First-principles data

an O vacancy near the interface of SiO2 on 4H-SiC(1-100), 1.3 Å into the amorphous SiO2 from interface 1, at a site bonded to 2 Si / HSE06 (remark: one site in one model) / M_tot (spin) for charge state +1: 1 μB / closest Si–Si distance across the vacancy at charge +1: 3.87 angstrom / maximum Hirshfeld spin moment on a single atom (Si), charge state +1: 0.61 μB
isolated Si adatom on an unsupported 1T-PtSe₂ monolayer / HSE06 (remark: the same atoms are lower as another defect; such sites, shapes and spins missed their lab check) / μ_spin, net, at charge +2: 0.0 μB / d(Si–Se) to the nearest neighbour at q = +2: 2.52 angstrom / Si atom height h relative to the outer atomic plane of the sheet at charge +2: 1.34 angstrom / Bader (QTAIM) charge of the Si atom, q = +2: 1.01 e / μ_spin, net, at charge +1: 1 μB / d(Si–Se) to the nearest neighbour at q = +1: 2.18 angstrom
O interstitial near the amorphous Al₂O₃/amorphous InGa₃Zn₂O₈ interface, 2.4 Å from interface 1 in a-Al₂O₃, coordinated by 3 Al and 1 O in the 0 charge state and by 4 Al in the -2 charge state / HSE06 (remark: one site in one model) / M_tot (spin) for charge state -2: 0.00 μB / shortest bond length of the O atom, to Al, charge state -2: 1.773 angstrom / net atomic charge on the O atom from IAO population analysis, charge state -2: -0.87 e
near-interface Al vacancy in Al₂O₃/Al₀.₂₅Ga₀.₇₅N(0001), 4.1 Å inside Al₀.₂₅Ga₀.₇₅N from its N-polar (0001̄) interface with Al₂O₃ (interface 2), bonded to 4 N / HSE06 (remark: one site in one model; a broken-symmetry spin state) / M_tot (spin) for charge state +1: 0.00 μB / closest N–N distance across the vacancy at charge +1: 3.56 angstrom / maximum Hirshfeld spin moment on a single atom (N), charge state +1: 0.77 μB
As dangling bond (backed by two Ga) with Se in place of the As near the interface of Al2O3 on As-terminated GaAs(001), distance from interface 1 0.7 Å, within GaAs, upper (001) face ending in As and adjoining Al₂O₃ / HSE06 (remark: one site in one model) / M_tot (spin) for charge state 0: 0.00 μB / shortest bond length of the Se atom, to Ga, charge state 0: 2.428 angstrom / net atomic charge on the Se atom from IAO population analysis, charge state 0: -0.31 e
an O vacancy with added NH near the interface of monoclinic HfO2(001) on amorphous SiO2, 0.7 Å into the monoclinic HfO2 from interface 1 / HSE06 (remark: one site in one model) / M_tot (spin) for charge state 0: 0.00 μB
silicon on the aluminum site near the interface of a-Al₂O₃ on a-SiO₂, site in the amorphous Al₂O₃ film, 4.9 Å off interface 2, CN = 5 (O) / HSE06 (remark: one site in one model) / M_tot (spin) for charge state +1: 0.00 μB / shortest bond length of the Si atom, to O, charge state +1: 1.607 angstrom / net atomic charge on the Si atom from IAO population analysis, charge state +1: 1.77 e
•N≡Ga3 dangling bond with an added Cl, near the interface of Si₃N₄ on polar-face Al₀.₂₅Ga₀.₇₅N, interface 2 (Si₃N₄ on N-polar Al₀.₂₅Ga₀.₇₅N(0001̄)), 1.0 Å into the Al₀.₂₅Ga₀.₇₅N / HSE06 (remark: one site in one model; the passivant also bonds to other atoms) / M_tot (spin) for charge state +1: 1 μB / shortest bond length of the Cl atom, to N, charge state +1: 1.728 angstrom / net atomic charge on the Cl atom from IAO population analysis, charge state +1: 0.34 e / maximum Hirshfeld spin moment on a single atom (N), charge state +1: 0.68 μB